Computed values

Compound	Space group	System	Functional	Result
Fe4TiLaSi4	C2/m, #12	-	PBE	density of states within about 0.2 eV of the Fermi energy 0.935 states/eV per atom; spin polarization around the Fermi energy -15.31 %; maximum local spin moment 0.160 Bohr magnetons
ZrSi4GeN8	I-4	+1.6% biaxial strain in the (001) plane	GFN1-xTB (tight binding)	strain energy 3.058 meV/atom; mean in-plane stress (negative in compression) 2.738 GPa